| Crystal | Symmetry | Functional | Volume per atom [Å3/atom] |
|---|---|---|---|
| SnPb2CGe2 | I-4m2 | PET-OMat-S (machine-learned potential) | 27.3 |